formula, system, theory, new Cl–Li bond length in the product [Å]
(100) LiF, "ligand transfer F* + SiH2Cl2 → Cl* + SiH2FCl, which hands Cl to a top Li atom (originally bonded to 5 F), 1.18 nm² supercell", r²SCAN+rVV10, 2.37